- Ti2GaN (R-3m, rhombohedral): DFT-HSE06 (remark: without LO-TO splitting) maximum zone-center phonon frequency (no LO-TO splitting) 616 cm⁻¹
- ThCr2Si2-type BaCu2S2, +1.5% strain along the [110] axis, no transverse cell relaxation: DFT-r2SCAN (remark: doubtful: the differences between the cells may be largely numerical noise or rounding; without LO-TO splitting) maximum zone-center phonon frequency (no LO-TO splitting) 292 cm⁻¹
- Cu5Pt7 (P3m1, trigonal): EAM (force field) (remark: without LO-TO splitting) maximum zone-center phonon frequency (no LO-TO splitting) 268 cm⁻¹
- AgAuNiSn (P3m1, trigonal): MACE-MPA-0 (machine-learned potential) (remark: without LO-TO splitting) maximum zone-center phonon frequency (no LO-TO splitting) 203 cm⁻¹